Simulation summary

| compound | space group | method | density of states N(E) averaged over approximately E_F ± 0.4 eV [states/eV per atom] |
|---|---|---|---|
| Co6 Hf2 Si6 Zr1 | C2/m, no. 12 | SG4 | 0.568 |
| Co1 Ir1 Ta4 | P4/mcc, no. 124 | HSE06 | 0.653 |